α-arsenic(III) telluride (C2/m) by r2SCAN+rVV10 -> crystal density 6.04 g/cm3, ΔE vs. competing phases -7 meV/atom, cohesive energy 2.73 eV/atom [experiment: density 6 g/cm³ (300 K), cohesive energy 2.64 eV per atom (heats of formation)]
Au1 Ir1 Th2 (R-3m) by r²SCAN -> crystal density 13.22 g/cm3, ΔE vs. competing phases 33 meV/atom, cohesive energy 6.51 eV/atom, electronic DOS g(EF) 0.69 per eV per atom
MgNi2P4 (Fddd) by r²SCAN -> crystal density 4.05 g/cm3, ΔE vs. competing phases 188 meV/atom, cohesive energy 3.86 eV/atom, electronic DOS g(EF) 0.48 per eV per atom
I1 Pd1 Se1 (P42/mmc) by optB86b-vdW -> crystal density 6.51 g/cm3, ΔE vs. competing phases 0 meV/atom, electronic DOS g(EF) 0.34 per eV per atom
In1 Sc1 (P4/mmm) by r²SCAN -> crystal density 5.96 g/cm3, ΔE vs. competing phases -62 meV/atom, cohesive energy 3.77 eV/atom, electronic DOS g(EF) 0.54 per eV per atom
B1 Rh3 (Pnma) by r²SCAN -> crystal density 11.15 g/cm3, ΔE vs. competing phases 35 meV/atom, cohesive energy 5.83 eV/atom, electronic DOS g(EF) 1.25 per eV per atom
Rb2AlH5 (P4/mmm) by r²SCAN -> crystal density 2.43 g/cm3, ΔE vs. competing phases -6 meV/atom, cohesive energy 2.41 eV/atom
Y3Si (Pnma) by r²SCAN -> crystal density 4.36 g/cm3, ΔE vs. competing phases 24 meV/atom, cohesive energy 4.76 eV/atom, electronic DOS g(EF) 0.41 per eV per atom